Ca2SiO4 [C2/c], (001) surface, 5.9 Å film by MVS → ionization energy 6.74 eV
Al2CoRu2(001) surface [I4/mmm], film 21.1 angstroms in thickness by PBEsol+DMFT → largest lasting moment of a d shell in the paramagnet 1.530 μB, largest instantaneous moment of a d shell 1.896 μB, mass enhancement of the quasiparticles 3.057
AuPSr [I41md] by MACE-MPA-0 (machine-learned potential) → formation energy -0.88 eV/atom
Cu3SiTi2(10-10) surface [P63/mmc], film 8.4 angstroms in thickness by HSEsol → theoretical band gap 0.00 eV
RbK2SbBr6 [R3], neutral K vacancy (site 1 of 2), 40-atom cell by MGGAC → net spin moment of the cell 1.002 μB, largest spin moment on one atom 0.058 μB
NbS6Se2W3 [P3m1] by r2SCAN-L → density of states within about 0.4 eV of the Fermi level 0.211 states/eV per atom
Ba2S3SeTi(010) surface [Immm], film 12.2 angstroms in thickness by SG4 → ionization energy 4.28 eV
Cu6O8Zn [Fm-3m], magnesium-for-zinc substitution, sublattice concentration 1/4 by r2SCAN+rVV10 → density of states within about 0.4 eV of the Fermi level 0.447 states/eV per atom
BaPPd, film with its surfaces parallel to the (11-20) planes, approximately 8 Å thick, indexed in the ordered unit cell, with La on the outermost Ba sites by HSE06 → theoretical band gap 0.00 eV
Pt2CuIn [I4/mmm], (100) surface, 8.1 Å film by r2SCAN → surface energy 1.65 J/m2
Ag2S2SeTe(010) surface [Cmc21], film 4.2 angstroms in thickness by MS1 → electron affinity 3.76 eV
CSY2 [P63/mmc], nitrogen-for-carbon substitution, sublattice concentration 1/8 by r2SCAN → lattice constant a 3.698 Å, lattice constant c 12.86 Å, mean distance from the doped site to its 6 nearest neighbours 2.522 Å, change in volume per atom -1.049 %
MgSe3TeZn3 [P3m1], neutral tellurium antisite on the selenium site (next to 1 Mg and 3 Zn), 32-site supercell by r2SCAN0 → theoretical widest gap near the Fermi level 2.595 eV, theoretical gap between filled and empty levels 2.595 eV
BN [P-6m2], Au substituting for B (site 1 of 2), 12.5% Au by HSE06 (remark: doubtful) → net spin moment of the cell 0.222 μB, largest spin moment on one atom 0.045 μB
Mo3Nb4W2(11-20) surface [P-3m1], film 9.0 angstroms in thickness by HISS → work function 4.74 eV
NiRu(11-20) surface [P3m1], film 3.9 angstroms in thickness by HSE06 → density of states within about 0.2 eV of the Fermi level 0.359 states/eV per atom, spin polarisation near the Fermi level 6.47 %, largest spin moment on one atom 2.179 μB